Computed values

| crystal | system | method | remark | result |
|---|---|---|---|---|
| missing O atom with 2 H atoms added, near the boundary of amorphous Al2O3 on amorphous In3GaZn2O8 | d_int = 0.4 Å (in a-In3GaZn2O8, from interface #1) | HISS | one site in one model; a lower structure may be missing; not checked against measurements | total energy gain from adding 2 free H atoms, charge state +2 throughout 5.39 eV; energy released on binding 2 free H atoms, for EF = E_CBM of amorphous In3GaZn2O8 5.39 eV |
| complex of a Ga vacancy and 2 added H near the a-SiO2/a-InGaZnO4 interface | d_int = 2.6 Å (in a-InGaZnO4, from interface #1) | HISS | one site in one model; not checked against measurements | total energy gain from adding 2 free H atoms, charge state 0 throughout 9.33 eV |
| missing O atom with 2 H atoms added, near the boundary of amorphous Al2O3 on amorphous InGaZnO4 | d_int = 0.7 Å (in a-InGaZnO4, from interface #2) | HSE06 hybrid DFT | one site in one model; a lower structure may be missing; not checked against measurements | total energy gain from adding 2 free H atoms, charge state +2 throughout 5.68 eV |
| missing O atom with 2 H atoms added, near the boundary of amorphous Al2O3 on amorphous SiO2 | d_int = 1.2 Å (in a-Al2O3, from interface #1) | r2SCAN meta-GGA | one site in one model; a nearby site is lower; a lower state of another sort isn't counted; includes a wider rearrangement of the stack; a lower structure may be missing; not checked against measurements | total energy gain from adding 2 free H atoms, charge state +2 throughout 4.82 eV; total detachment energy of 2 H to free atoms, Fermi level at midgap of amorphous Al2O3 4.82 eV |